HSE06 on r2SCAN geometries gives Ti-doped 4H-SiC (P6₃mc, 1.56% of Si sites substituted, 7.6×10²⁰ cm⁻³) (ordered array of neutral impurities on quasi-cubic (k) sites, 4 nearest-neighbor C, pure host's r2SCAN lattice, local symmetry 3m, spin-orbit coupling neglected) (remark: not checked against measurements; another form is close in energy, and other methods may prefer it) a first moment of the second-lowest Ti d-derived conduction-band level, measured from the VBM of 4.32 eV, a bottom of the second-lowest Ti d level in the conduction band above the valence band edge of 4.31 eV, an E$_{top}$(second-lowest Ti d level, in CB) − E$_{VBM}$ of 4.33 eV, a filling of the second-lowest titanium d level in the conduction band of 0.0 % and a share on Ti of the second-lowest Ti d level in the conduction band of 44 %.
LAK on r2SCAN geometries predicts that an O atom (of a hydroxyl; neighbours Ga at 1.87 Å (which has 4 O), Zn at 2.00 Å (4 O); H at 1.001 Å; 1.0 Å from the defect) at interstitial H (charge -1; as a hydroxyl; nearest metals Ga at 2.5 Å, Zn at 2.5 Å, In at 3.0 Å, In at 3.0 Å and Ga at 3.0 Å) in In-Ga-Zn oxide (amorphous, 1:3:6 metal atomic ratio) (remark: such values missed their lab check; a learned potential made the glass; it may ionize in a larger cell; metals trap two of the electrons, and in HSE06 such forms are almost never as stable as charge +1; the sign means little, as η is near 1) has a nuclear quadrupole coupling constant C_Q of ¹⁷O of -5.11 MHz and a η$_{Q}$ of 0.92.
PBEsol predicts that the band of the Si-C stretch of CH3 bonded to Si (mixed with the wag of SiH2 bonded to C and Ge; one mode per cell) at the reacting site after the step SiH3CH3(g) → SiH2CH3* + H* (at two bonded surface atoms (bare Ge and bare Ge)) on otherwise H-terminated Si(110) (simulation cell of 1.3 nm²) (remark: not checked against measurements; the product may have lower forms; rough, from few k-points) has an integrated IR absorption intensity per cell, summed over both in-plane polarisations of 5.6 km/mol.
r2SCAN+rVV10 on r2SCAN geometries gives an extra Ir atom in amorphous SiO2 of ordinary density, built by bond switching (charge -1, Fermi level at mid-gap, mean over cells' lowest sites) (remark: not checked against measurements; the glass is a bond-switching model) a solution energy relative to bulk Ir of 5.84 eV and a solution energy with a gas-phase Ir atom as reference of -1.74 eV.
r2SCAN predicts that a native Si interstitial in 3C-CSi (spin magnetic moments of 0 and 1 μB in charge states +4 and +3, respectively) (remark: depends on the cell's size; such energies were too low in their lab check) has a vertical emission energy for radiative electron capture at charge state +4 of 0.62 eV, a vertical optical transition energy for electron ionization at q = +3 of 0.88 eV, an E$_{em}$^vert (h⁺ capture, initial q = +3) of 0.84 eV and a vertical optical ionization energy, hole to the valence band, initial charge state +4 of 1.11 eV.
HSE06 gives Mg on Zr's site next to Ti on Zr's site in monoclinic ZrO2 (P21/c) (charge -1, spin 1/2, about C1 symmetry, nucleus: Ti with 7 O at 1.78 to 2.51 Å, part of the defect, 4.22 Å from the atom with the most spin) (remark: transition-metal guests' couplings missed their lab check; this charge is never the stable one) a ⁴⁷Ti Fermi contact term a$_{iso}$ of -0.02 MHz and an A$_{dip}$(⁴⁷Ti) (A∥ = A$_{iso}$ + 2A_dip) of -0.05 MHz.
TASK predicts that a regular Si atom (as a self-trapping site) near the interface of amorphous HfO2 on amorphous SiO2 (2.9 Å deep in the a-SiO$_{2}$ layer measured from interface 1, bonded to 4 O) (remark: one site in one model; one charge is only metastable; a nearby site is lower; not converged with the cell's size; the same calculation in HSE06 missed its lab check) has a 0/-2 CTL referenced to the VBM of amorphous HfO$_{2}$ of 5.88 eV and a -1/-2 CTL referenced to the VBM of amorphous HfO$_{2}$ of 5.79 eV.
HSE06 on r2SCAN geometries gives an O atom (bonded to 1 In and 2 Ga; 2.69 Å from the defect) at interstitial H (charge -1; as H on metal; nearest metals In at 1.9 Å, In at 1.9 Å, In at 2.8 Å, Ga at 3.0 Å and Ga at 3.1 Å) in amorphous In-Ga-Zn oxide (In:Ga:Zn = 2:3:1) (remark: such values missed their lab check; a learned potential made the glass; usually not the lowest form at this charge; includes a lasting rearrangement of the glass; the sign means little, as η is near 1) a nuclear quadrupole coupling constant C_Q of ¹⁷O of 4.78 MHz.
HSE06 predicts that the B–K complex (B$_{\mathrm{Si}}$–K$_{\mathrm{i}}$) in quartz (O$_{2}$Si) (#154) (most stable geometry for each charge state) (remark: not checked against measurements) has a donor level (0/1+) above E$_{v}$ of 1.47 eV.
DD-PBE0 gives substitutional F on the O site in amorphous Ga-Zn-O (Ga:Zn = 2:1) (O site originally coordinated by two Ga at 1.81 and 1.88 Å and one Zn at 1.99 Å) (remark: a learned potential made the glass; not checked against measurements; one site in one model; one of its charges may have a lower form; includes a lasting rearrangement of the glass) a transition level (1-/1+) below E$_{c}$ of 0.40 eV.
RPBE//r2SCAN+rVV10 gives initially bare α-Al2O3(1-102), after replacing 0.8 O per nm² by S (cell area 1.22 nm²) a vacuum level offset between the modified and unmodified surfaces (modified minus unmodified), referenced to the bulk-like region of the slab of 0.38 eV.
r2SCAN+rVV10 gives a 0°-aligned MgCl$_{2}$-on-HfS$_{2}$ heterobilayer in the AbC AbC registry (stacking written from the bottom layer up, anion sites capitalized, lattice mismatch fully accommodated by strain) (remark: not checked against measurements) a VBM at Γ relative to the vacuum level above of -6.627 eV, a fraction of the VBM probability density in layer 1 from the bottom of 100 %, a fraction of the VBM probability density in layer 2 from the bottom of 0.00 %, an E$_{C}$(M) − E$_{vac}$,top of -5.031 eV, a layer-resolved CBM weight (layer 1, numbered bottom to top) of 100 % and a layer-resolved CBM weight (layer 2, numbered bottom to top) of 0.00 %.
rev-vdW-DF2 predicts that the reaction HN(CH3)2* → N(CH3)2* + H* on Ni/Si-terminated NiSi(010) (axes b < a < c) (remark: this method missed its lab check) has an activation energy from the adsorbed reactant of 0.60 eV and a transition-state energy relative to the gas-phase reactant of -0.85 eV.
r2SCAN+rVV10 predicts that the band of the antisymmetric stretch of H bonded to Ru and Si (mixed with the symmetric stretch of H bonded to Ru and Si; 2 modes per cell) at the reacting site before the step SiH2Cl* → SiH2* + Cl* (earlier: SiH2Cl2 dissociates at its bond to Cl) on bare Ru(0001) (1.0 nm² cell) (remark: two H had left the Si atom beforehand, which the equation doesn't show) has a contribution of the assigned motion to the band of 63 %.
transition-state theory with Eckart tunneling on ωB97M-V//ωB97X-D3(BJ) predicts that the insertion reaction MoO$_{2}$Cl$_{2}$ + GeH$_{2}$ → MoO$_{2}$(GeH$_{2}$Cl)Cl in the gas phase (remark: this method missed its lab check on rates; in ωB97M-V at 300 °C it's limited by collisions, so only an upper bound; overstated, as the saddle lies below the reactants; may be far slower at low pressure) has a log10 k$_{HPL}$ at 100 °C (k in cm³/molecule/s) of -9.5, a log10 k$_{HPL}$ at 200 °C (k in cm³/molecule/s) of -9.5, a log10 k$_{HPL}$ at 300 °C (k in cm³/molecule/s) of -9.4 and a log10 k$_{HPL}$ at 400 °C (k in cm³/molecule/s) of -9.4.
r2SCAN on r2SCAN+rVV10 geometries predicts that a surface Hf atom (bonded to 6 O, and to N of the adsorbate; 1.1 Å below the adsorbate-free surface's top heavy atom) beside intact adsorbed aniline on hydroxylated monoclinic HfO$_{2}$(001) surface (7.6 bridging OH/nm²) (surface coverage 0.95 nm⁻²) has a Bader atomic charge q(Hf) in the electronic ground state of 2.63 e and an atoms-in-molecules (AIM) charge on Hf with the core vacancy present and its charge counted of 2.76 e.
r2SCAN on HSE06 geometries gives the Mn–vacancy complex (Mn$_{\mathrm{Ga}}$–Vac$_{\mathrm{Ga}}$) in GaN (charge +1, spin 2, about C1 symmetry, nucleus: Ga with 4 N at 1.93 to 1.95 Å, 5.17 Å from the atom with the most spin) (remark: a state with opposed spins is lower; the ground state is unsure; the isotropic part lacks core polarization; in a test radical the isotropic part was over 25% off the all-electron value) a ⁶⁹Ga isotropic hyperfine coupling of -25.0 MHz and a ⁶⁹Ga anisotropic hyperfine parameter b (A∥ = a + 2b) of -0.24 MHz.
HSE06 at r2SCAN's lattice predicts that the O–vacancy complex (O$_{\mathrm{As}}$–Vac$_{\mathrm{Al}}$) in AlAs (defect charge -2, point group C3v) has an average O–Al bond length (3 bonds of the defect O, 64-site supercell, single k-point) of 1.927 Å.
a collision-limit estimate on CCSD(T)//PBE0-D3(BJ) predicts that the gas-phase reaction Ru(allyl)2(cod) → Ru(allyl)(cod) + allyl (cod: 1,5-cyclooctadiene) (remark: not checked against measurements; the program warned about an electronic state) has an upper-bound log10 k(p→∞) at 400 °C, with k in s⁻¹ of 0.5.
DD-r2SCAN gives the S–vacancy complex (S$_{\mathrm{As}}$–Vac$_{\mathrm{Ga}}$) in AsGa (most stable geometry for each charge state) a relaxation volume for q = -2, E$_{F}$ at the VBM of -16.2 Å³, a relaxation volume for q = -2, E$_{F}$ at the CBM of -52.7 Å³, a linear strain dependence of the formation energy under in-plane biaxial tension on (001), defect charge -2, Fermi level pinned at the valence band edge of 87 meV/%, a dE_f/dε for uniaxial stress ∥ [110] (ε > 0 in tension, q = -2, E$_{F}$ = E$_{VBM}$, min. over orientations) of 36 meV/% and a maximum strain derivative of the defect formation energy over orientations, uniaxial tension along [110], charge state -2, Fermi level at the VBM of 50 meV/%.
DD-PBE0 on HSE06 geometries gives Sr on Hf's site next to Y on Hf's site in HfZrO4 (Pc) (polar orthorhombic phase, Hf and Zr in alternate (001) planes, charge 0, spin 1/2, about C1 symmetry, nucleus: Zr with 7 O at 2.08 to 2.30 Å, 2.11 Å from the atom with the most spin) (remark: a lower, rearranged state exists; the isotropic part lacks core polarization) a ⁹¹Zr anisotropic hyperfine coupling constant b (A∥ = a + 2b) of 0.37 MHz.
r2SCAN+rVV10//rev-vdW-DF2 predicts that the Langmuir–Hinshelwood step HI* + O* → OH* + I* on Co/Si-terminated CoSi$_{2}$(110) (remark: not checked against measurements) has an energy of reaction with all species adsorbed separately of -0.88 eV.
r2SCAN+rVV10 gives monoclinic (P21/c) ZrO2 with Sr on 3.12% of the cation sites and Mo on 3.12% of the cation sites (stress-free, one quasi-random Zr30SrMoO64 cell) a Q$_{Bader}$(O), mean of -1.32 e.
HSE06 on r2SCAN geometries predicts that a Zn atom (neighbours O at 1.91, 1.97 and 2.14 Å; H at 1.64 Å; nearest metal In at 3.03 Å; 1.64 Å from the defect) at an O vacancy holding one H (charge -1; as H on metal; the missing O was bonded to 1 In, 1 Ga and 2 Zn; nearest metals Zn at 1.6 Å, Ga at 1.7 Å, Zn at 2.0 Å, In at 2.6 Å and Zn at 3.2 Å) in In-Ga-Zn oxide (amorphous, 4:2:3 metal atomic ratio) (remark: such values missed their lab check; a learned potential made the glass; it may ionize in a larger cell; metals trap two of the electrons, and in HSE06 such forms are almost never as stable as charge +1) has a ⁶⁷Zn quadrupolar coupling constant C_Q of 24.3 MHz and a η$_{Q}$ of 0.78.